Computed values

Task: estimate the r2SCAN+rVV10 result for tetragonal Rb2AgFeCl6 (space group No. 87).
Answer: highest magnetic moment on any atom 3.92 Bohr magnetons, magnetic polarization J 0.00 T and energy of the lowest non-ferromagnetic order relative to the ferromagnetic state -55 meV per magnetic atom

Q: What does HSE06 give for scheelite-type potassium tetraoxotechnetate(VII) (space group No. 88)?
A: The computed minimum vertical gap between the valence and conduction bands is 4.77 eV.

Task: estimate the r2SCAN+U result for rhombohedral Cs3Mo2Cl9 (space group No. 160).
Answer: magnetic polarization J 0.00 T and energy of the lowest non-ferromagnetic order relative to the ferromagnetic state -38 meV per magnetic atom

Q: What does r2SCAN give for tetragonal BaCu3O4 (space group No. 123)?
A: The crystallographic density D_x is 5.44 g/cm^3, the cohesive energy (E_coh) is 4.43 eV per atom and the density of states at the Fermi level is 0.201 per eV per atom.

Task: estimate the r2SCAN+rVV10 result for orthorhombic LiCuO2 (space group No. 63).
Answer: crystallographic density D_x 4.15 g/cm^3, formation energy with respect to competing phases 105 meV atom⁻¹ and cohesive energy (E_coh) 4.08 eV per atom

Task: estimate the r2SCAN result for hexagonal RbBaGdH6 (space group No. 174).
Answer: E_f -0.55 eV per atom

Q: What does r2SCAN+U give for tetragonal cobalt metaborate (space group No. 122)?
A: The highest magnetic moment on any atom is 2.49 Bohr magnetons, the magnetic polarization J is 0.00 T and the energy of the lowest non-ferromagnetic order relative to the ferromagnetic state is -1 meV per magnetic atom.

Task: estimate the r2SCAN result for rhombohedral SrMo6S8 (space group No. 148).
Answer: E_f -1.06 eV per atom

Q: What does r2SCAN+rVV10 give for orthorhombic CaSnBr4 (space group No. 26)?
A: The magnetization M is 0.00 μ_B/atom.

Task: estimate the r2SCAN result for monoclinic calcium iodate (space group No. 15).
Answer: computed minimum vertical gap between the valence and conduction bands 4.26 eV

Task: estimate the r2SCAN result for triclinic NaPbVO4 (space group No. 2).
Answer: magnetization M 0.00 μ_B/atom

Q: What does PBEsol give for PbPdO3 (space group Fd-3m)?
A: The magnetization M is 0.00 μ_B/atom.

Q: What does r2SCAN give for tetragonal YRh2SnSi (space group No. 129)?
A: The computed band gap is 0.00 eV.

Task: estimate the r2SCAN result for cubic Sc2RuAu (space group No. 225).
Answer: volume 17.7 Å³ per atom

Task: estimate the r2SCAN result for Ba2BeB6O12 (space group R3m).
Answer: volume 10.5 Å³ per atom

Task: estimate the PBE result for hexagonal Dy3NiPd2Sn3 (space group No. 189) (remark: 4f levels left out).
Answer: computed band gap 0.00 eV

Q: What does r2SCAN give for MgMn5As4 (space group Cm)?
A: The volume is 21.2 Å³ per atom.

Q: What does r2SCAN give for Cu2CdHfTe4 (space group P-42m)?
A: The minimum direct band gap in r2SCAN (starting point of the model) is 1.86 eV.

Q: What does r2SCANh give for 2H-tungsten sulfide selenide?
A: The volume is 20.2 Å³ per atom.

Task: estimate the r2SCAN result for trigonal Cs7FeO2 (space group No. 143).
Answer: crystallographic density D_x 2.04 g/cm^3, formation energy with respect to competing phases 54 meV atom⁻¹, cohesive energy (E_coh) 2.19 eV per atom and density of states at the Fermi level 0.63 per eV per atom

Q: What does r2SCAN+rVV10 give for trigonal ScTa4C3F (space group No. 164)?
A: The magnetization M is 0.00 μ_B/atom.

Task: estimate the r2SCAN result for tetragonal Mg(BF4)Br (space group No. 138).
Answer: volume 15.7 Å³ per atom

Q: What does r2SCAN give for Mg2Hf5O12 (space group P1)?
A: The crystallographic density D_x is 8.72 g/cm^3, the formation energy with respect to competing phases is 36 meV atom⁻¹ and the cohesive energy (E_coh) is 7.24 eV per atom.

Experiment gives MgMnO3 (ilmenite, R-3) a Curie-Weiss temperature of -36 K (dc susceptibility).
Q: What does r2SCAN+U fit to orders give for MgMnO3 (space group R3c) (transition: Curie)?
A: The θ_CW (fit to energies of magnetic configurations) is 137 K, the magnon bandwidth from energy mapping is 44 meV and the spin-wave stiffness D from energy mapping is 61 meV Å².